- α-cristobalite SiO2(101) with a single-silanol density of 4.9 nm⁻², band of the skeletal bend at O bonded to C and Hf (mixed with the skeletal bend at Hf bonded to two Cl and four O; one mode per cell) at the reacting site after the step O-HfCl3* + HCOOH → O-HfCl2(O2CH)* + HCl (earlier: HfCl4 binds at O-H and loses Cl as HCl), in-plane cell area of 1.6 nm²: r2SCAN+rVV10 (remark: the product may have lower forms) weight of the assigned motion in the band 61 %
- β-Si3N4(0001) with 6.0 NH2 and 6.0 NH per nm², band of the wag of NH2 bonded to Mo (mixed with the torsion of NH2 bonded to Mo; one mode per cell) at the reacting site after the step N-MoF5* + NH3 → N-MoF4(NH2)* + HF (earlier: MoF6 binds at N-H and loses F as HF; one surface proton had also moved), 1.5 nm² cell: r2SCAN+rVV10 (remark: the product may have lower forms) weight of the assigned motion in the band 60 %
- hydroxyl-terminated α-Al2O3(0001) (15.3 μ-OH/nm²), band of the bend of CH bonded to two C and Ru (the 4th highest in wavenumber of 5 such; 2 modes per cell) at the reacting site after the step O-H* + Ru(EtCp)2 → O-Ru(EtCp)* + EtCpH, in-plane cell area of 1.4 nm²: r2SCAN+rVV10 (remark: the product may have lower forms) weight of the assigned motion in the band 51 %
- amorphous HfO2 with 6.7 OH per nm², band of the bend of OH bonded to two Hf (mixed with the antisymmetric Hf-O stretch of OH bonded to two Hf; the 5th highest in wavenumber of 6 such; 3 modes per cell) at the reacting site before the step O-H* + O-HfCl3* → (O)2HfCl2* + HCl (earlier: HfCl4 binds at O-H and loses Cl as HCl), 1.2 nm² cell: r2SCAN+rVV10 (remark: one small patch, and a learned potential made the glass) weight of the assigned motion in the band 72 %
- H-terminated Si(100)-(2×1) (one H per dimer atom), band of the Si-Si stretch of Si bonded to three C and Si (mixed with the motion of the slab's own bonds; one mode per cell) at the reacting site after the step Si-H* + SiMe3Cl → Si-SiMe3* + HCl, in-plane cell area of 1.2 nm²: r2SCAN+rVV10 (remark: the product may have lower forms; less sure, as it couples to atoms that were held) weight of the assigned motion in the band 65 %
- Ru(0001) with 0.25 ML of O in hcp hollows, (2×2), band of the rock of CH2 bonded to C and Zn (mixed with the rock of CH3 bonded to C; one mode per cell) at the reacting site after the step ZnEt2 → ZnEt* + Et*, in-plane cell area of 1.0 nm²: r2SCAN+rVV10 (remark: the product may have lower forms) weight of the assigned motion in the band 74 %
- OH-terminated amorphous InGaZnO4 (6.9 OH nm⁻²), band of the bend of OH bonded to Ga and In (the lower in wavenumber of 2 such; one mode per cell) at the reacting site after the step O-H* + O-Si(SiCl3)Cl2* → (O)2Si(SiCl3)Cl* + HCl (earlier: Si2Cl6 binds at O-H and loses Cl as HCl; SiCl3 = trichlorosilyl), in-plane cell area of 1.2 nm²: r2SCAN+rVV10 (remark: one small patch, and a learned potential made the glass; the product may have lower forms; less sure, as it couples to atoms that were held) weight of the assigned motion in the band 51 %